First-principles data

[DFT-r2SCAN] tantalum carbide (TaC) (space group P63/mmc): mean density of states in a window of roughly ±0.2 eV centred on E_F = 0.404 states/eV per atom, mean carrier speed at the Fermi energy = 6.598 10⁵ m/s
[DFT-PBE] Sc3Ga2N5 (space group I4/mmm) (remark: without LO-TO splitting): maximum zone-center phonon frequency (no LO-TO splitting) = 674 cm^-1
[PET-MAD-S 1.6 (machine-learned potential)] BaHgF4 (space group R-3m): c44 = 24.88 GPa, Voigt-Reuss-Hill Poisson ratio ν_VRH = 0.438
[PET-MAD-S 1.6 (machine-learned potential)] SnGeTe2, sheet, +4% in-plane biaxial strain (remark: doubtful: it relaxed to a cell whose proportions differ from the given one's by over 8%): min. optical phonon freq. at Γ (imag. as negative) = 53.05 cm^-1
[DFT-PBEsol] cubic perovskite lead metastannate: bulk modulus B = 163 GPa
[GW (G₀W₀@PBE)] tetragonal PbTiO3 (space group P4mm), +1.5% uniaxial strain along [110], other dimensions held: calculated bandgap energy = 3.81 eV
[DFT (LDA)] CoNi2Cu3 (space group Pmmm), -3% uniaxial strain parallel to [010]: mean density of states in a window of roughly ±0.2 eV centred on E_F = 0.847 states/eV per atom, degree of spin polarisation around E_F = -56.95 %, largest local spin magnetic moment μ_spin = 1.661 μ_B
[DFT-r2SCAN] KAlSTe (space group Pmm2): calculated bandgap energy = 0.33 eV
[HSE06@PBE] B2 cesium chloride: calculated bandgap energy = 6.27 eV; vs measured: band gap = 8.3 eV
[DFT-PBE] In3P2As (space group P3m1): lattice constant a = 4.267 Å, c-axis length = 10.46 Å, calculated density = 4.846 g/cc, mean distance to the closest neighbouring atom = 2.596 Å
[rev-vdW-DF2] Mn2SbP2 (space group P63/mmc): mean density of states in a window of roughly ±0.2 eV centred on E_F = 0.602 states/eV per atom, degree of spin polarisation around E_F = -25.24 %, largest local spin magnetic moment μ_spin = 2.105 μ_B
[revPBE] NaCl-type silver fluoride, -2.4% uniaxial strain parallel to [001] (remark: doubtful): mean density of states in a window of roughly ±0.2 eV centred on E_F = 0.161 states/eV per atom